Computed values

SrCaRh4Sn4 (space group Cmmm) (+3% uniaxial strain along [001], other dimensions held) was studied in GGA-PBEsol, where its density of states within about 0.2 eV of the Fermi level equals 0.463 states/eV per atom, its energy relative to the unstrained cell equals 8.925 meV/atom and its uniaxial stress, positive in tension equals 3.956 GPa.